The (100) surface plane of ScRh2Si2 (I4/mmm) (d_slab = 3.9 Å) was studied in DFT (LDA), where its density of states within about 0.2 eV of the Fermi level equals 0.729 states/eV per atom.
ZrPd2Ag (P4/mmm) was studied in DFT-PBEsol, where its bulk modulus equals 160 GPa.
A (100)-oriented film of FePt2Ni (thickness ~9 Å, Mn replacing the outermost Fe atoms) was studied in DFT-HSE06, where its net magnetic moment equals 1.4 μB per atom.
The (11-20) surface of Si4CGe3 (P3m1) (5.5 Å film) was studied in r²SCAN+rVV10 (remark: doubtful: it includes the strain energy of another functional's geometry), where its surface energy equals 0.9 J/m².
Kr_i^{0} in Sn2GeTe4 (P-1) (35 atoms per supercell, pure elements as reference) was studied in r²SCAN+rVV10+SOC (remark: doubtful: it includes the strain energy of another functional's geometry), where its formation energy equals 2.2 eV.
Within DFT-r2SCAN, the (110) surface of Ti4MoCo3 (P4/mmm) (8.5 Å film) is found to have a surface energy of 2.1 J/m².
Within HSEsol, the (110) surface plane of Cd2SeTe (I-42d) (d_slab = 8.9 Å) is found to have an ionization potential of 6.0 eV.
S_Sb (site 3 of 4) in In5Ga2Sb7 (I-4m2) (substituted fraction x = 1/14) was studied in DFT-HSE06, where its computed gap between filled and empty levels equals 0.000 eV.